Calculated properties

Nb₃Al (space group Pm3̄n), free-standing [111] NW (diameter 0.63 nm), Al₄Nb₁₂ per period, 16 atoms in total | PBEsol + non-self-consistent spin-orbit coupling on rescaled r2SCAN geometries (remark: partly reconstructed from the ideal cut; functionals differ widely on its moments; its moments gain little, and may vanish with more k-points) | density of states at the Fermi level (broadened, with the Fermi level inside its gap) 0.391 states/(eV atom)